First-principles data

## Al2Ga5InP6Sb2 (space group Fmm2)
SCAN results
remark: doubtful: it includes the strain energy of another functional's geometry
heat of formation: -0.39 eV/atom

## SnZrS2Se2 (space group Pm), two-dimensional crystal, 1L nanosheet
MACE-MPA-0 (machine-learned potential) results
remark: doubtful: it includes the strain energy of another functional's geometry
heat of formation: -0.85 eV/atom